Simulation summary

W3MoSe4Te4 (Pm), +3% biaxial strain in the (001) plane
functional: r2SCAN+D3(BJ)
density of states within about 0.4 eV of the Fermi level: 0.292 states/eV per atom
energy relative to the unstrained cell: 23.43 meV/atom
mean in-plane stress, positive in tension: 4.975 GPa

Hf3PtS4Te4 (P2/m), biaxially strained by +1% in the (100) plane
functional: r2SCAN+D3(BJ)
density of states within about 0.4 eV of the Fermi level: 0.247 states/eV per atom
energy relative to the unstrained cell: 1.826 meV/atom
mean in-plane stress, positive in tension: 1.124 GPa

HfRhSn (Pnma)
functional: GGA-PBEsol
density of states within about 0.4 eV of the Fermi level: 0.564 states/eV per atom
shear modulus (Hill average): 50.86 GPa
Young's modulus (Hill average): 136.0 GPa
Poisson's ratio (Hill average): 0.337
longitudinal speed of sound in a polycrystal: 4.185 km/s
transverse speed of sound in a polycrystal: 2.073 km/s

Al12NbTi3 (Im-3m)
functional: HSE
density of states within about 0.4 eV of the Fermi level: 0.448 states/eV per atom

AgCrTe4 (P2/m)
functional: HSE
density of states within about 0.4 eV of the Fermi level: 0.269 states/eV per atom
largest spin moment on one atom: 3.236 μB

NbPdSi (Pnma)
functional: mBEEF
density of states within about 0.4 eV of the Fermi level: 0.533 states/eV per atom

Mo3SSe7Sn (Pm)
functional: GFN1-xTB (tight binding)
remark: doubtful: it relaxed to a cell whose proportions differ from the given one's by over 8%
density of states within about 0.4 eV of the Fermi level: 0.339 states/eV per atom

Nb2Pt3S6Se4 (P3m1)
functional: LDA
density of states within about 0.4 eV of the Fermi level: 0.315 states/eV per atom